crystal & case & functional & incipient H–C bond distance [angstrom] & MBO(H···C) for the bond being formed \\
\hline
transition state of the gas-phase protolysis Ir(CH2CHCHCH2)Cp + CH3OH → Ir(CH2CHCHCH2)(CH3O) + CpH & singlet PES & ωB97X-D3(BJ) & 1.39 & 0.50 \\